Calculated properties

the learned potential PET-MAD, at its own relaxed structure and not DFT's gives LiZrPtZn (space group F-43m) an average atomic volume at the MLIP-relaxed geometry of 15.68 Å³/atom, a formation energy of the structure optimised solely with a machine-learnt potential of -0.737 eV/atom and an energy above hull after MLIP-only relaxation of -22 meV per atom.

the learned potential PET-MAD, at its own relaxed structure and not DFT's predicts that the tantalum ruthenium germanide TaRuGe (space group F-43m, #216) has an average atomic volume at the MLIP-relaxed geometry of 17.70 Å³/atom, a formation energy of the structure optimised solely with a machine-learnt potential of -0.321 eV/atom and an energy above hull after MLIP-only relaxation of 87 meV per atom.

a learned potential, which relaxed it where DFT didn't predicts that Hf2Ti3Ni2Os3 (space group Immm) has an average atomic volume at the MLIP-relaxed geometry of 15.20 Å³/atom, a formation energy of the structure optimised solely with a machine-learnt potential of -0.583 eV/atom and an energy above hull after MLIP-only relaxation of 35 meV per atom.

the learned potential PET-OMATPES, at its own relaxed structure and not DFT's predicts that KCo2Ga4 intermetallic (space group P4/mmm, #123) has an average atomic volume at the MLIP-relaxed geometry of 19.09 Å³/atom, a formation energy of the structure optimised solely with a machine-learnt potential of -0.058 eV/atom and an energy above hull after MLIP-only relaxation of 172 meV per atom.

the learned potential PET-OMATPES, at its own relaxed structure and not DFT's predicts that Eu3B2O6 (space group R32, #155) has an average atomic volume at the MLIP-relaxed geometry of 17.87 Å³/atom, a formation energy of the structure optimised solely with a machine-learnt potential of -2.764 eV/atom and an energy above hull after MLIP-only relaxation of 287 meV per atom.

a learned potential, which relaxed it where DFT didn't predicts that NaO3H5 (space group Cm) has an average atomic volume at the MLIP-relaxed geometry of 9.44 Å³/atom, a formation energy of the structure optimised solely with a machine-learnt potential of -1.256 eV/atom and an energy above hull after MLIP-only relaxation of 18 meV per atom.

the learned potential PET-MAD, at its own relaxed structure and not DFT's gives Cs2Cu4Se3 (space group C2/m) an average atomic volume at the MLIP-relaxed geometry of 24.28 Å³/atom, a formation energy of the structure optimised solely with a machine-learnt potential of -0.577 eV/atom and an energy above hull after MLIP-only relaxation of 74 meV per atom.

a learned potential, which relaxed it where DFT didn't predicts that the scandium iron silicide Sc2Fe3Si4 (space group Pmc2_1, #26) has an average atomic volume at the MLIP-relaxed geometry of 14.11 Å³/atom, a formation energy of the structure optimised solely with a machine-learnt potential of -0.507 eV/atom and an energy above hull after MLIP-only relaxation of 107 meV per atom.

the learned potential PET-MAD, at its own relaxed structure and not DFT's predicts that YBO3 (space group P2_1, #4) has an average atomic volume at the MLIP-relaxed geometry of 10.54 Å³/atom, a formation energy of the structure optimised solely with a machine-learnt potential of -3.285 eV/atom and an energy above hull after MLIP-only relaxation of 101 meV per atom.

a learned potential, which relaxed it where DFT didn't predicts that Mn7S2Cl10 (space group C2/m, #12) has an average atomic volume at the MLIP-relaxed geometry of 22.11 Å³/atom, a formation energy of the structure optimised solely with a machine-learnt potential of -1.534 eV/atom and an energy above hull after MLIP-only relaxation of 48 meV per atom.

a learned potential, which relaxed it where DFT didn't gives AgBaClO2 (space group Cmcm) an average atomic volume at the MLIP-relaxed geometry of 21.12 Å³/atom, a formation energy of the structure optimised solely with a machine-learnt potential of -1.518 eV/atom and an energy above hull after MLIP-only relaxation of 84 meV per atom.

the learned potential PET-MAD, at its own relaxed structure and not DFT's predicts that the hafnium titanium niobium phosphide HfTi2Nb6P (space group Cmcm, #63) has an average atomic volume at the MLIP-relaxed geometry of 17.55 Å³/atom, a formation energy of the structure optimised solely with a machine-learnt potential of -0.366 eV/atom and an energy above hull after MLIP-only relaxation of 1 meV per atom.